Simulation summary

| Compound | Space group | System | Functional | Result |
|---|---|---|---|---|
| Na8HgTe4 | #123 | - | G0W0@r²SCAN (with r²SCAN's spin-orbit coupling added) | calculated G0W0+SOC direct band gap 2.09 eV; calculated offset of the smallest direct gap above the band gap in G0W0 with SOC 0.00 eV |
| B14As3P11 | #115 | (100)-oriented surface | r²SCAN+rVV10 | γ_surf 2.16 J m⁻² |